Calculated properties

bare Pd(111), surface Pd atom (bonded to 2 H and 9 Pd; 0.1 Å above the adsorbate-free surface's top heavy atom) beside reacted AsH3 (split into As (on Pd) and 3 × H (on Pd)), coverage 0.95 per nm² by r2SCAN on r2SCAN+rVV10 geometries (remark: other products may be lower) => ground-state QTAIM charge of Pd 0.06 e, net Bader charge of the core-ionized palladium atom, core-hole charge included 0.25 e
an adatom of F on free-standing monolayer WSe2 (2H) under 2% biaxial tension by rev-vdW-DF2 (remark: such values missed their lab check) => (+/0) thermodynamic transition level above the valence band edge 0.01 eV, (+/0) thermodynamic transition level below the conduction band edge 1.36 eV, defect level ε(+1/0) with respect to the vacuum level -5.40 eV, (0/−) thermodynamic transition level above the valence band edge 0.49 eV, (0/−) thermodynamic transition level below the conduction band edge 0.88 eV, defect level ε(0/-1) with respect to the vacuum level -4.91 eV